Calculated properties

- amorphous InGaZnO4 cooled from the melt at 270 K/ps, Zn atom (bonded to 4 O; 3.11 Å from the defect) at an O vacancy (charge +2; the missing O was bonded to 1 In, 1 Ga and 1 Zn; nearest metals Zn at 2.0 Å, In at 2.3 Å, Ga at 2.5 Å, Zn at 3.1 Å and In at 3.3 Å): r2SCAN meta-GGA (remark: not checked against measurements; a learned potential made the glass; without the cell's charged background, about 0.2 eV higher per unit of positive charge; with the core hole its sign may differ) initial-state Zn 1s binding-energy shift (relative to its element's mean in the defect-free film) -0.43 eV, initial-state Zn 1s binding-energy shift (relative to the same atom without the defect) -0.02 eV